## Sn₂Al₂Ba (space group P4/nmm)
PET-OMAD-S (machine-learned potential) results
volume per atom: 26.6 Å^3/atom

## W₃Nb (space group Fm-3m), Nb_W× (next to 4 Nb and 4 W), supercell size: 32 atoms
DFT (r2SCAN) results
DOS near EF (about ±0.4 eV): 0.411 states/eV per atom

## (010) Pt₂WGe₃ surface (space group Pmc2₁), 9.3 Å thick layer
DFT (PBEsol) results
electron work function: 4.68 eV

## Zr6MnInBi (space group P-6)
PET-OMat-S (machine-learned potential) results
bulk modulus: 92 GPa

## YPt2Si (space group Pnma), Al substituting for Si, 1 in 8
DFT (r2SCAN) results
DOS near EF (about ±0.4 eV): 0.349 states/eV per atom

## calcium orthostannate (Ca₂SnO₄) (space group Pbam), Pd_Sn, 1 out of 4
GW (G0W0@HSE06) results
calculated maximum gap around the Fermi energy: 4.036 eV
calculated HOMO-LUMO gap: 4.036 eV
expt.: undoped Ca2SnO4 (Pbam): band gap 5.05 eV

## InAlBP3 (space group P3m1), (11-20) surface, 3.7 Å film
r²SCAN+D4 results
electron affinity χ: 3.97 eV

## LaPdZn2Si (space group Imm2)
rev-vdW-DF2 results
DOS near EF (about ±0.2 eV): 0.528 states/eV per atom

## ZrPtS3Se (space group P3m1), neutral Pt vacancy, 24-atom cell
HSE06+D3 results
average outward breathing displacement of the defect's nearest neighbours: -0.134 angstrom
maximum host-atom displacement: 0.875 angstrom

## Pd₄K₅Rb₃S₄Se₄ (space group P1)
DFT (r2SCAN) results
volume per atom: 26.6 Å^3/atom

## AlZr₄N₃ (space group P6₃/mmc), Al_N× (site 2 of 2), supercell size: 48 atoms
r²SCAN+SOC results
DOS near EF (about ±0.4 eV): 0.267 states/eV per atom

## InPd₃Hf₂ (space group P-3m1), Mg_In, 1 out of 6
r²SCAN+SOC results
remark: doubtful: it includes the strain energy of another functional's geometry
substitutional energy: 0.08 eV

## Cr₃Cu₂SbSe₈ (space group R-3m), Cr_Cu×, 28-atom simulation cell, with respect to the elemental phases
DFT (r2SCAN) results
remark: doubtful: it includes the strain energy of another functional's geometry
ΔEf: -0.29 eV

## Ni₄Sc₃P₄ (space group C2/m), Ni_Sc× (6-fold site), supercell size: 33 atoms
DFT (LDA) results
DOS near EF (about ±0.4 eV): 0.442 states/eV per atom

## fergusonite gadolinium niobate
DFT (r2SCAN) results
maximum local spin moment: 6.750 μB

## GaMn₈Ge₃ (space group Amm2)
hybrid DFT (HSE06) results
DOS near EF (about ±0.4 eV): 0.383 states/eV per atom
spin polarisation in the vicinity of the Fermi level: -29.59 %
maximum local spin moment: 4.251 μB

## hafnium triselenide (HfSe₃) (space group P2₁/m), Rh_Se (site 1 of 3), 1 out of 24
rVV10 results
DOS near EF (about ±0.4 eV): 0.315 states/eV per atom

## BiSr₄Br₅ (space group C2/m), V_Br× (site 3 of 3), supercell size: 30 atoms
DFT (r2SCAN) results
average outward breathing displacement of the defect's nearest neighbours: -0.038 angstrom
maximum host-atom displacement: 0.081 angstrom

## WNbS₂Se₂ (space group C2/m)
DFT (LDA) results
DOS near EF (about ±0.4 eV): 0.516 states/eV per atom

## CoNbAs (space group Pnma), V_Co×, supercell size: 24 atoms
DFT (r2SCAN) results
average outward breathing displacement of the defect's nearest neighbours: -0.092 angstrom
maximum host-atom displacement: 0.124 angstrom

## lithium hexafluoroantimonate (LiSbF₆) (space group R-3), Zn_Li, 1 out of 4
hybrid DFT (HSE06) results
remark: doubtful: it includes the strain energy of another functional's geometry
substitutional energy: 3.78 eV

## montroydite (HgO) (space group Pnma), Mn substituting for Hg, 1 in 16
hybrid DFT (HSE06) results
remark: doubtful: it includes the strain energy of another functional's geometry
substitutional energy: -1.97 eV

## Ag₂KFrTe₂ (space group P-3m1), Cl_Te, 1 out of 8
AM05 results
remark: doubtful: it includes the strain energy of another functional's geometry
substitutional energy: 0.51 eV

## (001) Ir₂Zr surface (space group I4₁/amd), 18.5 Å thick layer
hybrid DFT (HSE06) results
DOS near EF (about ±0.2 eV): 0.536 states/eV per atom

## Cu₂SiS₃ (space group Imm2)
hybrid DFT (HSE06) results
a: 3.623 angstrom
lattice constant b: 11.00 angstrom
cell length c: 5.365 angstrom
calculated density: 3.906 g/cm^3
average nearest-neighbor distance: 2.184 angstrom
min. internuclear distance: 2.085 angstrom
expt.: Cu2SiS3 (wurtzite, P63mc): density 3.81 g/cm³ (300 K, high-temperature allotrope)

## (001) NiZrGe surface (space group Pnma), 14.6 Å thick layer
DFT (LDA) results
DOS near EF (about ±0.2 eV): 0.597 states/eV per atom

## Mo₃Ti₂S₁₀ (space group Cm)
HLE17 results
DOS near EF (about ±0.4 eV): 0.320 states/eV per atom

## Cu₈Si (space group I4/mmm)
r²SCAN+D3(BJ)-ATM results
heat of formation: -0.04 eV/atom

## (001) AlNi₅ surface (space group Pmmn), 9.9 Å thick layer
DFT (r2SCAN) results
surface energy per unit area: 2.37 J m-2

## Sc2AuAg3 (space group P4mm), In substituting for Ag (next to 5 Ag and 5 Sc), 1 in 12
DFT (r2SCAN) results
DOS near EF (about ±0.4 eV): 0.321 states/eV per atom

## (100) Zn₂Rh₅Ti surface (space group I4/mmm), 9.8 Å thick layer
MACE-MPA-0 (machine-learned potential) results
surface energy per unit area: 2.00 J m-2

## alpha-tin monoxide
mBEEF results
DOS near EF (about ±0.4 eV): 0.037 states/eV per atom